* amorphous In-Ga-Zn oxide (In:Ga:Zn = 1:4:1), Ga atom (bonded to 4 O at 1.82 to 1.93 Å), defect-free, quenched sample 6: r2SCAN (remark: such values missed their lab check; a learned potential made the glass; the sign means little, as η is near 1) quadrupole coupling C_Q of ⁷¹Ga -19.5 MHz, field-gradient asymmetry η 0.94
* amorphous ternary oxide containing gallium and zinc in a mole ratio of 2 to 1, Ga atom (bonded to 4 O; 3.93 Å from the defect) at an O vacancy holding two H (charge +2; as one H on metal and a hydroxyl; the missing O was bonded to 2 Ga and 2 Zn; nearest metals Ga at 1.9 Å, Zn at 1.9 Å, Ga at 2.4 Å, Zn at 2.5 Å and Zn at 3.3 Å): LAK on r2SCAN geometries (remark: such values missed their lab check; a learned potential made the glass; the sign means little, as η is near 1) quadrupole coupling C_Q of ⁷¹Ga -13.9 MHz
* amorphous InGaZnO_x (In/Ga/Zn molar ratio 2/3/1), Ga atom (bonded to 4 O; to 5 O without the defect; 3.86 Å from the defect) at interstitial H (charge -1; as a hydroxyl; nearest metals Zn at 2.4 Å, In at 2.5 Å, In at 2.5 Å, Ga at 2.7 Å and Ga at 2.7 Å): LAK on r2SCAN geometries (remark: such values missed their lab check; a learned potential made the glass; metals trap two of the electrons, and in HSE06 such forms are almost never as stable as charge +1) quadrupole coupling C_Q of ⁷¹Ga -9.6 MHz
* amorphous ternary oxide containing indium and gallium in a mole ratio of 3 to 1, Ga atom (bonded to 5 O; 3.98 Å from the defect) at an O vacancy holding one H (charge +1; as H on metal; the missing O was bonded to 3 In and 1 Ga; nearest metals In at 2.1 Å, In at 2.1 Å, Ga at 2.4 Å, In at 2.6 Å and In at 3.6 Å): LAK on r2SCAN geometries (remark: such values missed their lab check; a learned potential made the glass; the sign means little, as η is near 1) quadrupole coupling C_Q of ⁷¹Ga 13.8 MHz